First-principles data

## the reaction CCCHCO* → CHCC* + CO* on Ir(100)
rev-vdW-DF2 results
r‡(C–C), breaking bond: 2.09 Å
absolute value of the transition-state imaginary frequency, frozen slab: 561 1/cm
net atomic Bader charges summed over the adsorbate in the transition state: -0.68 e
zero-point energy contribution to the forward activation barrier: -0.09 eV